DFT results

r²SCAN run on MnFe3 (space group I4/mmm), (100) surface, 5.1 Å film finished: average DOS within approximately ±0.2 eV of the Fermi level = 0.911 states/eV per atom, electron spin polarization in an energy window around EF = -66.74 %, maximum spin magnetic moment on a single atom = 3.865 μ_B
GGA-PBEsol run on (100) monoclinic Y2IrGe surface (space group P2_1/m), 10.7 Å thick film finished: average DOS within approximately ±0.2 eV of the Fermi level = 0.839 states/eV per atom